Computed values

Tl (Im-3m), (111) surface, 16.1 Å film; PBE; mean NN distance 3.343 angstrom; geometric slab thickness excluding atomic radii 14.35 angstrom; minimum distance between any two atoms 3.305 angstrom
CuPt-ordered InAlP$_{2}$ (11$\bar{2}$0) surface, 8.1 Å slab; PBE; mean NN distance 2.405 angstrom; geometric slab thickness excluding atomic radii 6.820 angstrom; minimum distance between any two atoms 2.345 angstrom
Ti3Pt3Ge2Si (P3m1), (11-20) surface, 6.3 Å film; PBE; mean NN distance 2.513 angstrom; geometric slab thickness excluding atomic radii 4.550 angstrom; minimum distance between any two atoms 2.421 angstrom
Th2S3-type titanium sesquioxide (100) surface, 7.8 Å slab; PBEsol; mean NN distance 1.979 angstrom; geometric slab thickness excluding atomic radii 7.511 angstrom; minimum distance between any two atoms 1.839 angstrom
Cd$_{5}$S$_{2}$Se$_{2}$Te (100) surface (Imm2), 8.6 Å slab; PBEsol; mean NN distance 2.548 angstrom; geometric slab thickness excluding atomic radii 7.492 angstrom; minimum distance between any two atoms 2.467 angstrom
ScInN2 (C2/m), (010) surface, 8.2 Å film; PBE; mean NN distance 2.186 angstrom; geometric slab thickness excluding atomic radii 6.586 angstrom; minimum distance between any two atoms 2.039 angstrom
Pd$_{3}$CuSn$_{4}$ (10$\bar{1}$0) surface (P$\bar{3}$m1), 7.1 Å slab; PBE; mean NN distance 2.656 angstrom; geometric slab thickness excluding atomic radii 5.581 angstrom; minimum distance between any two atoms 2.586 angstrom
RuCoCuAl$_{3}$ (010) surface (Amm2), 6.2 Å slab; PBE; mean NN distance 2.506 angstrom; geometric slab thickness excluding atomic radii 4.600 angstrom; minimum distance between any two atoms 2.430 angstrom
BiScSTe$_{2}$ (R3m), 2D sheet, 1L nanosheet; PBE+D3(BJ); mean NN distance 2.875 angstrom; thickness t measured between outermost atomic centres 6.841 angstrom; length of lattice vector a 4.058 angstrom
Zr3C2 (R-3c), (0001) surface, 8.0 Å film; PBEsol; mean NN distance 2.244 angstrom; geometric slab thickness excluding atomic radii 5.111 angstrom; minimum distance between any two atoms 2.210 angstrom
TaGeSi (0001) surface (P3$_{2}$12), 13.3 Å slab; PBEsol; mean NN distance 2.596 angstrom; geometric slab thickness excluding atomic radii 11.53 angstrom; minimum distance between any two atoms 2.516 angstrom
IrAgTe$_{4}$ (010) surface (P2$_{1}$/c), 13.2 Å slab; PBEsol; mean NN distance 2.647 angstrom; geometric slab thickness excluding atomic radii 11.75 angstrom; minimum distance between any two atoms 2.538 angstrom
lautite (CuAsS), (001) facet, 10.7 Å slab; PBEsol; mean NN distance 2.217 angstrom; geometric slab thickness excluding atomic radii 9.788 angstrom; minimum distance between any two atoms 2.127 angstrom
Sn$_{2}$ScBiSb$_{2}$Te$_{8}$, 2D sheet; PBEsol; mean NN distance 2.972 angstrom; thickness t measured between outermost atomic centres 11.01 angstrom; length of lattice vector a 4.268 angstrom; b lattice parameter 7.421 angstrom; average distance d$_{avg}$ from Bi to the 6 nearest atoms 3.123 angstrom; average distance d$_{avg}$ from Sc to the 6 nearest atoms 2.948 angstrom
Cd$_{2}$ZnSeTe$_{2}$ (010) surface (Imm2), 10.9 Å slab; LDA; mean NN distance 2.591 angstrom; geometric slab thickness excluding atomic radii 9.326 angstrom; minimum distance between any two atoms 2.432 angstrom
Rh2O3(II)-type indium sesquioxide (100) surface, 12.0 Å slab; PBEsol; mean NN distance 2.119 angstrom; geometric slab thickness excluding atomic radii 10.32 angstrom; minimum distance between any two atoms 2.068 angstrom